Formula; Space group; Functional; Remark; Magnetic moment per atom [μB/atom]
LiNbO3-type magnesium metasilicate; -; r2SCAN; -; 0.00
TiP2TeSe5; #9; r2SCANh; -; 0.00
TiNi5Ge; #71; r2SCAN; -; 0.00
TmSc3O6; #2; r2SCAN; 4f moments left out; 0.00
Ba2MnAlN3; #64; r2SCAN; -; 0.00
Heusler Pd2TiSn; -; r2SCAN; -; 0.00
Re3MnC; #186; r2SCAN; -; 0.00
CoBTe3; P4/nmm; r2SCAN+rVV10; -; 0.00
lithium manganese dioxide (LiMnO2); #14; r2SCAN+U; -; 0.00
indium orthovanadate (InVO4); #88; PBEsol; -; 0.00
beryllium dicarbide (BeC2); #191; r2SCAN; -; 0.00
BaYNiO4; #63; r2SCAN+U; the magnetic order is undecided; 0.14
V2Mn3Al; #164; LDA; the magnetic order is undecided; 0.24
YIn3O3; #143; r2SCAN; -; 0.00
ScCrTaO7; P21; r2SCAN+rVV10; -; 0.00
YZn3GaBi4; P1; r2SCAN+rVV10; -; 0.00
Ti8C5; R-3m; r2SCAN; -; 0.00
dicobalt germanide (Co2Ge); #69; r2SCAN; the magnetic order is undecided; 0.00
BaNi2SiO6; #11; r2SCAN+U; the magnetic order is undecided; 0.10
Tl3GaSb4; P-43m; r2SCAN; -; 0.00
CoAl2; #164; r2SCAN; -; 0.00
RuTeS; #4; r2SCAN+rVV10; -; 0.00
PtSn3O5; Pc; r2SCAN+rVV10; -; 0.00
LaYMo2N6; #15; r2SCAN; -; 0.00